formula & space group & system & theory & remark & result \\
\hline
ordered Cs$_{0.5}$Rb$_{0.5}$YSe$_{2}$ & P-6m2 & - & PBEsol & - & energy of formation -1.76 eV per atom \\
BeTl$_{2}$SiTe$_{4}$ & I-42m & (100) face, thickness t = 8.3 Å & HISS+SOC & doubtful: it includes the strain energy of another functional's geometry & surface energy 0.16 J/m² \\